Simulation summary

r2SCAN meta-GGA run on rhombohedral scandium aluminate in #161, Al-site Co, 25% Co (remark: doubtful) finished: computed largest eigenvalue gap in the neighborhood of the Fermi level = 2.269 eV
DFT-LDA run on rhombohedral GeSi₇ in #160 finished: computed largest eigenvalue gap in the neighborhood of the Fermi level = 0.518 eV, computed E_LUMO − E_HOMO = 0.518 eV
PBE0 run on tetragonal Cd₃ZnS₄ (cadmium zinc sulfide) in #111, under -0.5% of biaxial strain in the (001) plane finished: computed largest eigenvalue gap in the neighborhood of the Fermi level = 3.063 eV, computed E_LUMO − E_HOMO = 3.063 eV
PBE+D4 run on bismuth(III) selenide, Se-site Sb (3-fold site) in a sheet, 16.7% Sb (remark: doubtful: the k-mesh, or the interpolation on it, may be too coarse) finished: computed largest eigenvalue gap in the neighborhood of the Fermi level = 0.278 eV
DFT (PBEsol) run on triclinic Si₈CGe₇ in #1 finished: computed largest eigenvalue gap in the neighborhood of the Fermi level = 0.270 eV, computed E_LUMO − E_HOMO = 0.270 eV
r2SCAN meta-GGA run on cubic aluminum nitride in #216, neutral N self-interstitial, 32-atom cell finished: computed largest eigenvalue gap in the neighborhood of the Fermi level = 1.266 eV, computed E_LUMO − E_HOMO = 0.871 eV [experiment: undoped AlN (zinc blende, F-43m): band gap 5.34 eV (indirect)]
DFT (PBE) run on InAl3N4 in P3m1, neutral In vacancy, 32-atom cell (remark: doubtful: the moment doesn't fit the electron count, so bands are partly filled on this k-mesh) finished: computed largest eigenvalue gap in the neighborhood of the Fermi level = 1.080 eV, computed E_LUMO − E_HOMO = 0.000 eV
DFT-LDA run on CdZn4S3Se2 in Cm finished: computed largest eigenvalue gap in the neighborhood of the Fermi level = 1.236 eV, computed E_LUMO − E_HOMO = 1.236 eV